- SnW3O8 in Immm: PBEsol (remark: doubtful: the cell and its end members may not have kept one structure) SnO2–WO2 mixing energy (P42/mnm endmembers as reference) 104.8 meV atom⁻¹